First-principles data

| crystal | system | theory | remark | result |
|---|---|---|---|---|
| OH-terminated amorphous SiO2 (4.1 OH/nm²) | reaction O-H* + (O)2SiHCl* → (O)3SiH* + HCl (later ligand exchange; following O-H* + SiHCl3 → O-SiHCl2* + HCl and then O-H* + O-SiHCl2* → (O)2SiHCl* + HCl; the grafted Si is bonded to two O of the surface), 1.45 nm² cell | ωB97M-V//r²SCAN+rVV10 | r2SCAN+rVV10 missed its lab check on barriers; may be largely strain; one patch of a glass that a learned potential made | ΔE‡ 2.27 eV; energy barrier of the reverse surface reaction, from adsorbed products 0.55 eV |
| Si(100)-(2×1), with one H on each dimer atom | reaction Si-H* + SiH3(NSi2H6) → Si-SiH3* + disilazane, 1.18 nm² cell | ωB97M-V//r²SCAN+rVV10 | r2SCAN+rVV10 missed its lab check on barriers | ETS − EIS, with the adsorbed state as initial state (IS) 1.82 eV; TS energy relative to separated reactants 1.24 eV |